Calculated properties

Formula, Space group, Method, Average volume per atom [A^3/atom]
Na2MgCl4, "Pbam, No. 55", SevenNet-l3i5 (machine-learned potential), 23.0